Crystal & Space group & Case & Functional & Remark & Result \\
\hline
NbMnMg₂O₆ & P1, triclinic & at T = 300 K & r2SCAN+U & - & median free path (heat carriers) 40 nm; median speed (heat carriers) 4.2 km/s; median lifetime (heat carriers) 8.4 ps \\
Cr₃KSe₃ & P6₃/m, hexagonal & at T = 300 K & r²SCAN & - & median speed (heat carriers along the best direction) 1.7 km/s; median lifetime (heat carriers along the best direction) 5.4 ps \\
rhombohedral Sb2Se3 & R-3m & - & r2SCAN with spin–orbit coupling & The undoped crystal's own electrons and holes change the coefficient by 10 μV/K or more up to 10¹⁸ per cm³ at 300 K, up to 10¹⁹ at 600 K and up to 10²⁰ at 900 K, and the second set's often at heavier doping and lower temperature too. Those values hang on the gap, and on giving electrons and holes the same relaxation time. r2SCAN usually makes a gap too narrow. HSE06 gives these bands a gap of 0.19 eV & undoped Seebeck coefficient with scattering by density of states (300 K) -72 μV/K; undoped Seebeck coefficient with scattering by density of states (600 K) -65 μV/K; undoped Seebeck coefficient with scattering by density of states (900 K) -56 μV/K \\
WZnO₄ & P2/c, monoclinic & electron transport & r2SCAN with spin–orbit coupling & - & Seebeck coefficient at 900 K (doping 1e+18 per cm³) -726 μV/K; Seebeck coefficient at 900 K (doping 1e+19 per cm³) -528 μV/K; Seebeck coefficient at 900 K (doping 1e+20 per cm³) -332 μV/K; Seebeck coefficient at 900 K (doping 1e+21 per cm³) -155 μV/K \\